compound & space group & method & small-sphere absorption in water over the 400–700 nm range [μm²/μm³] & small-sphere absorption in water over the 700–1350 nm range [μm²/μm³] \\
\hline
LiPd2Sn2 & P-3m1 & r²SCAN & 15 & 8.5 \\
monoclinic Mg$_{2}$RhAu$_{6}$ & C2/m & r²SCAN & 20 & 4.9 \\